Calculated properties

- CsScSeTe in R3m: r2SCAN meta-GGA conduction-band effective mass 0.58 m_0
- Mg$_{2}$Zn$_{2}$STe$_{2}$Se in Pm: r2SCAN meta-GGA conduction-band effective mass 0.19 m_0
- Cu$_{4}$Ta$_{3}$NbO$_{12}$ in C2: r2SCAN meta-GGA (remark: doubtful) conduction-band effective mass 1.93 m_0
- trititanium tetranitride in C2/m: GGA-PBEsol (remark: doubtful: the gap is so narrow that the bands may be inverted) conduction-band effective mass 0.48 m_0
- KNa$_{3}$C$_{4}$N$_{4}$ in Pm: r2SCAN meta-GGA conduction-band effective mass 1.81 m_0
- LaAlCl$_{6}$ in Fm$\bar{3}$m: r2SCAN meta-GGA (remark: doubtful) conduction-band effective mass 5.89 m_0
- Na$_{2}$CaPbBr$_{6}$ in R3: DFT-LDA conduction-band effective mass 1.06 m_0
- BeZnSnPbP$_{4}$ in I$\bar{4}$: HISS conduction-band effective mass 0.32 m_0
- Be$_{3}$CdSe$_{2}$Te$_{2}$ in C2: WC (remark: doubtful) conduction-band effective mass 0.43 m_0
- Mg2Ta2O7 in Fd-3m: r2SCAN+D3(BJ)-ATM conduction-band effective mass 0.53 m_0
- CsSbSTe in R3m: WC conduction-band effective mass 0.16 m_0
- BGaAlP$_{3}$ in P3m1: GGA-PBEsol (remark: doubtful) conduction-band effective mass 0.38 m_0
- As$_{2}$OSe$_{2}$ in C2/m: DFT-LDA conduction-band effective mass 0.24 m_0
- CsSrInI$_{6}$ in P312: optB88-vdW (remark: doubtful: it relaxed to a cell whose proportions differ from the given one's by over 8%) conduction-band effective mass 0.58 m_0
- NaCaLuF6 in P3: GGA-PBEsol conduction-band effective mass 0.53 m_0
- Li$_{3}$SbSe$_{2}$Te$_{2}$ in Cmm2: DFT-LDA conduction-band effective mass 0.49 m_0
- rubidium dichloroiodate in R$\bar{3}$m: r2SCAN meta-GGA conduction-band effective mass 1.07 m_0
- MnHgSeTe in Cm: HSE06 hybrid DFT conduction-band effective mass 0.10 m_0
- Co4P4Se3S in R3: LDA+U conduction-band effective mass 2.40 m_0
- Cs3Ag2Br in P4/mmm: r2SCAN meta-GGA (remark: doubtful) conduction-band effective mass 0.35 m_0
- Pb$_{3}$MgS$_{4}$ in R$\bar{3}$m: BEEF-vdW conduction-band effective mass 0.30 m_0
- HgCaC4N4S4 in I-4: HSE06 hybrid DFT conduction-band effective mass 1.51 m_0
- Bi$_{2}$SO$_{6}$ in C2/c: DFT-LDA (remark: doubtful) conduction-band effective mass 0.56 m_0
- Mg$_{2}$Cd$_{2}$ZnSe$_{5}$ in Imm2: DFT-LDA conduction-band effective mass 0.11 m_0
- SrMg$_{3}$SnN$_{4}$ in Cm: rMS-RPBEl conduction-band effective mass 0.18 m_0
- Sr6PbO8 in Fm-3m: mTASK conduction-band effective mass 0.67 m_0
- Be$_{4}$Zn$_{4}$S$_{5}$Se$_{3}$ in P3m1: SCAN+rVV10 conduction-band effective mass 0.30 m_0
- GaAlN$_{2}$ in P3m1, at 9 GPa: GLLB-SC conduction-band effective mass 0.27 m_0
- Li$_{3}$BiSe$_{3}$S in Cm: GGA-PBEsol (remark: doubtful) conduction-band effective mass 0.58 m_0
- GaAl$_{3}$As$_{3}$Sb in Cm: mTASK conduction-band effective mass 0.28 m_0
- FrPb2F5 in I4/mmm: GGA-PBEsol conduction-band effective mass 0.40 m_0
- Sr2ThAg2S5 in C2/m: GGA-PBEsol conduction-band effective mass 0.53 m_0